PBEsol+DMFT predicts that CoNb (Pm-3m) (on the lattice of CoV) has a largest local d moment surviving at long times in the paramagnet of 0.454 μB, a highest instantaneous on-site magnetic moment of the d electrons of 1.733 μB and a quasiparticle mass enhancement 1/Z of 1.540.
PBEsol+DMFT predicts that tetragonal Mn3Co4Pt (No. 115) has a largest local d moment surviving at long times in the paramagnet of 2.868 μB and a highest instantaneous on-site magnetic moment of the d electrons of 3.226 μB.
PBEsol+DMFT gives tetragonal Y2Co4Si3P (No. 99) (+2% axial strain along [110] at fixed cross-section) a largest local d moment surviving at long times in the paramagnet of 0.324 μB, a highest instantaneous on-site magnetic moment of the d electrons of 1.392 μB and a quasiparticle mass enhancement 1/Z of 1.472.
PBEsol+DMFT predicts that VReSe4 (Cm) has a largest local d moment surviving at long times in the paramagnet of 0.121 μB, a highest instantaneous on-site magnetic moment of the d electrons of 1.781 μB and a quasiparticle mass enhancement 1/Z of 1.107.
PBEsol+DMFT predicts that Ni3Rh5 (P4/mmm) has a largest local d moment surviving at long times in the paramagnet of 0.206 μB, a highest instantaneous on-site magnetic moment of the d electrons of 1.301 μB and a quasiparticle mass enhancement 1/Z of 1.458.
PBEsol+DMFT predicts that cubic IrPd3 (No. 221) has a largest local d moment surviving at long times in the paramagnet of 0.046 μB, a highest instantaneous on-site magnetic moment of the d electrons of 0.765 μB and a quasiparticle mass enhancement 1/Z of 1.056.
PBEsol+DMFT gives Fe6GaTl (P4/mmm) (-0.75% biaxial strain in the (001) plane) a largest local d moment surviving at long times in the paramagnet of 1.967 μB and a highest instantaneous on-site magnetic moment of the d electrons of 2.405 μB.
PBEsol+DMFT predicts that orthorhombic RhIn2 (No. 69) has a largest local d moment surviving at long times in the paramagnet of 0.057 μB, a highest instantaneous on-site magnetic moment of the d electrons of 1.126 μB and a quasiparticle mass enhancement 1/Z of 1.063.
PBEsol+DMFT gives rhombohedral Ru2RhNi2Ga5 (No. 166) a largest local d moment surviving at long times in the paramagnet of 0.079 μB, a highest instantaneous on-site magnetic moment of the d electrons of 1.432 μB and a quasiparticle mass enhancement 1/Z of 1.193.
PBEsol+DMFT gives C2CuN2Se2 (P21/c) (on the lattice of C2HgN2Se2) a largest local d moment surviving at long times in the paramagnet of 0.045 μB, a highest instantaneous on-site magnetic moment of the d electrons of 0.367 μB and a quasiparticle mass enhancement 1/Z of 1.008.
PBEsol+DMFT gives TaIrCoZn (F-43m) a largest local d moment surviving at long times in the paramagnet of 0.627 μB, a highest instantaneous on-site magnetic moment of the d electrons of 1.496 μB and a quasiparticle mass enhancement 1/Z of 1.925.
PBEsol+DMFT gives tetragonal Cu3VO4 (No. 121) a largest local d moment surviving at long times in the paramagnet of 0.026 μB and a highest instantaneous on-site magnetic moment of the d electrons of 1.593 μB.
PBEsol+DMFT predicts that HoFe3Cu2 (P6/mmm) has a largest local d moment surviving at long times in the paramagnet of 1.499 μB, a highest instantaneous on-site magnetic moment of the d electrons of 2.228 μB and a quasiparticle mass enhancement 1/Z of 3.170.
PBEsol+DMFT gives orthorhombic VTaS4 (No. 18) a largest local d moment surviving at long times in the paramagnet of 1.356 μB, a highest instantaneous on-site magnetic moment of the d electrons of 2.150 μB and a quasiparticle mass enhancement 1/Z of 2.509.
PBEsol+DMFT predicts that monoclinic ZrCrNi4Te6 (No. 6) has a largest local d moment surviving at long times in the paramagnet of 2.810 μB and a highest instantaneous on-site magnetic moment of the d electrons of 3.285 μB.
PBEsol+DMFT gives trigonal Mn2Rh3Ge (No. 164) (at a pressure of 3 GPa) a largest local d moment surviving at long times in the paramagnet of 3.857 μB and a highest instantaneous on-site magnetic moment of the d electrons of 3.971 μB.
PBEsol+DMFT predicts that trigonal V3NbAl2N2 (No. 156) has a largest local d moment surviving at long times in the paramagnet of 0.357 μB, a highest instantaneous on-site magnetic moment of the d electrons of 1.889 μB and a quasiparticle mass enhancement 1/Z of 1.336.
PBEsol+DMFT predicts that ilmenite CoTiO3 (remark: not the ground state) has a largest local d moment surviving at long times in the paramagnet of 2.824 μB and a highest instantaneous on-site magnetic moment of the d electrons of 2.858 μB.
PBEsol+DMFT gives tetragonal Ru7Pt (No. 123) a largest local d moment surviving at long times in the paramagnet of 0.154 μB, a highest instantaneous on-site magnetic moment of the d electrons of 1.594 μB and a quasiparticle mass enhancement 1/Z of 1.211.
PBEsol+DMFT predicts that tetragonal Pt7Ni (No. 139) (remark: not the ground state) has a largest local d moment surviving at long times in the paramagnet of 0.723 μB, a highest instantaneous on-site magnetic moment of the d electrons of 1.048 μB and a quasiparticle mass enhancement 1/Z of 1.304.
PBEsol+DMFT predicts that tetragonal MnNi5Cu2 (No. 139) has a largest local d moment surviving at long times in the paramagnet of 3.292 μB and a highest instantaneous on-site magnetic moment of the d electrons of 3.505 μB.
PBEsol+DMFT gives tetragonal Ta4Ru (No. 87) a largest local d moment surviving at long times in the paramagnet of 0.057 μB, a highest instantaneous on-site magnetic moment of the d electrons of 1.510 μB and a quasiparticle mass enhancement 1/Z of 1.015.
PBEsol+DMFT predicts that orthorhombic Fe2YO (No. 74) has a largest local d moment surviving at long times in the paramagnet of 1.255 μB, a highest instantaneous on-site magnetic moment of the d electrons of 2.024 μB and a quasiparticle mass enhancement 1/Z of 2.807.
PBEsol+DMFT gives orthorhombic NbIr2Al6 (No. 69) a largest local d moment surviving at long times in the paramagnet of 0.327 μB, a highest instantaneous on-site magnetic moment of the d electrons of 1.683 μB and a quasiparticle mass enhancement 1/Z of 1.153.